Q: What does PBE give for B2 HfCo [Pm-3m] (remark: not the ground state)?
A: The elastic stiffness constant C12 is 120.0 GPa, the elastic stiffness constant C44 is 65.53 GPa, the Voigt-Reuss-Hill Poisson ratio ν_VRH is 0.324, the speed of sound (longitudinal, polycrystalline) is 4.474 km/s, the v_t (polycrystal) is 2.284 km/s and the Debye temperature Θ_D from the average sound velocity is 303.4 K.